Computed values

[r2SCAN with spin–orbit coupling] K2PtSe2 (Immm): hole-band spin splitting = 0.00 meV, linear spin-splitting coefficient for holes = 0.00 eV Å, conduction-band spin splitting Δc = 0.00 meV, conduction-band spin-splitting coefficient α = 0.00 eV Å
[r2SCAN with spin–orbit coupling] WMoSe4 (Cmm2): hole-band spin splitting = 0.00 meV, conduction-band spin splitting Δc = 20 meV
[r2SCAN with spin–orbit coupling] MgZn2WO6 (R3): hole-band spin splitting = 16 meV, conduction-band spin splitting Δc = 14 meV, conduction-band spin-splitting coefficient α = 0.22 eV Å
[r2SCAN with spin–orbit coupling] Rb2NaPaSe4 (P2/m): hole-band spin splitting = 0.00 meV, linear spin-splitting coefficient for holes = 0.00 eV Å, conduction-band spin splitting Δc = 0.00 meV, conduction-band spin-splitting coefficient α = 0.00 eV Å
[r2SCAN with spin–orbit coupling] RaHfTeO6 (P-31c): hole-band spin splitting = 0.00 meV, linear spin-splitting coefficient for holes = 0.00 eV Å, conduction-band spin splitting Δc = 0.00 meV, conduction-band spin-splitting coefficient α = 0.00 eV Å
[r2SCAN with spin–orbit coupling] Sb2TeS2 (R3m): hole-band spin splitting = 89 meV, conduction-band spin splitting Δc = 390 meV, conduction-band spin-splitting coefficient α = 3.5 eV Å
[r2SCAN with spin–orbit coupling] Ge(SO4)2 (C2/m): hole-band spin splitting = 0.00 meV, linear spin-splitting coefficient for holes = 0.00 eV Å, conduction-band spin splitting Δc = 0.00 meV, conduction-band spin-splitting coefficient α = 0.00 eV Å
[r2SCAN with spin–orbit coupling] RbLiGeF6 (P312): hole-band spin splitting = 3 meV, conduction-band spin splitting Δc = 0.00 meV
[r2SCAN with spin–orbit coupling] Bi2O3 (P2_1/c): hole-band spin splitting = 0.00 meV, linear spin-splitting coefficient for holes = 0.00 eV Å, conduction-band spin splitting Δc = 0.00 meV, conduction-band spin-splitting coefficient α = 0.00 eV Å
[r2SCAN with spin–orbit coupling] Tl2TiCl5F (I4mm): hole-band spin splitting = 0.00 meV, conduction-band spin splitting Δc = 0.00 meV
[r2SCAN with spin–orbit coupling] AgIn2PSe2 (I-4m2): hole-band spin splitting = 0.00 meV, conduction-band spin splitting Δc = 0.00 meV, conduction-band spin-splitting coefficient α = 0.14 eV Å
[r2SCAN with spin–orbit coupling] K4Au2BiAs (Amm2): hole-band spin splitting = 6 meV, linear spin-splitting coefficient for holes = 0.12 eV Å, conduction-band spin splitting Δc = 18 meV, conduction-band spin-splitting coefficient α = 0.61 eV Å
[r2SCAN with spin–orbit coupling] Ti3O3N2 (Cmcm): hole-band spin splitting = 0.00 meV, linear spin-splitting coefficient for holes = 0.00 eV Å, conduction-band spin splitting Δc = 0.00 meV, conduction-band spin-splitting coefficient α = 0.00 eV Å
[r2SCAN with spin–orbit coupling] ZnIr2Te4 (Fd-3m): hole-band spin splitting = 0.00 meV, linear spin-splitting coefficient for holes = 0.00 eV Å, conduction-band spin splitting Δc = 0.00 meV, conduction-band spin-splitting coefficient α = 0.00 eV Å
[r2SCAN with spin–orbit coupling] Cs2PbBe2Se4 (C2/m): hole-band spin splitting = 0.00 meV, linear spin-splitting coefficient for holes = 0.00 eV Å, conduction-band spin splitting Δc = 0.00 meV, conduction-band spin-splitting coefficient α = 0.00 eV Å
[r2SCAN with spin–orbit coupling] Hf2ON2 (P1): hole-band spin splitting = 15 meV, conduction-band spin splitting Δc = 0.00 meV